## RaAgTeF (P4/nmm)
HSE06 results
electronic band gap at the HSE06 level: 2.21 eV

## Tl₂PbHfSe₄ (C2/c, #15)
HSE06 results
electronic band gap at the HSE06 level: 1.03 eV

## AgCrTe₂ (R3m, #160)
HSE06 results
electronic band gap at the HSE06 level: 0.47 eV

## LiP3S2 (P-3m1)
HSE06 results
electronic band gap at the HSE06 level: 0.00 eV

## PoCl4 (I41/amd)
HSE06 results
electronic band gap at the HSE06 level: 2.24 eV

## Sb₃AsO₂S₄ (P1, #1)
HSE06 results
electronic band gap at the HSE06 level: 1.41 eV

## cubic NiP2 (Pa-3)
HSE06 results
electronic band gap at the HSE06 level: 0.00 eV
observed: NiP2 (monoclinic, C2/c): band gap = 0.5 eV (polycrystal, thermal gap extrapolated to 0 K, resistivity vs temperature)

## K₃InP₂ (Ibam, #72)
HSE06 results
electronic band gap at the HSE06 level: 1.63 eV

## Ag4VO4 (I-4)
HSE06 results
electronic band gap at the HSE06 level: 0.00 eV

## HgInSbTe (R3m, #160)
HSE06 results
electronic band gap at the HSE06 level: 0.19 eV

## BaP₈ (C2/m, #12)
HSE06 results
electronic band gap at the HSE06 level: 0.00 eV

## Rb2Li2HfSe4 (C222)
HSE06 results
electronic band gap at the HSE06 level: 3.52 eV

## alpha-ZrNI (Pmmn)
HSE06 results
electronic band gap at the HSE06 level: 2.19 eV

## Ag₂Hg₉Sb₄I₈ (P-4, #81)
HSE06 results
electronic band gap at the HSE06 level: 1.40 eV

## MgSn₃Te₄ (I4/mmm, #139)
HSE06 results
electronic band gap at the HSE06 level: 0.00 eV

## InCrO₃ (R3c, #161)
HSE06 results
electronic band gap at the HSE06 level: 3.46 eV